Crystal & Space group & Case & Method & Result \\
\hline
Y2PdZn & P4/mmm & - & r²SCAN & elastic Debye temperature 271.7 K \\
Hf$_{2}$CrMn & Fm$\bar{3}$m, cubic & ε_[111] = -2%, uniaxial & HSE06 & theoretical band gap 0.00 eV \\
ordered Ba$_{0.25}$Sr$_{0.75}$ZrO$_{3}$ & P$\bar{4}$2m, tetragonal & - & TASK & electron effective mass 0.66 electron masses \\
MnPd$_{3}$Ag$_{4}$ & Immm, orthorhombic & alternating spin-up and spin-down (001) planes & r²SCAN & density of states within about 0.4 eV of the Fermi level 0.296 states/eV per atom; largest spin moment on one atom 4.234 μB; energy relative to the ferromagnetic start -7.86 meV per Mn atom \\